Simulation summary

## CaAsP2 [P-1], (010) surface
r2SCAN results
ionization potential: 3.82 eV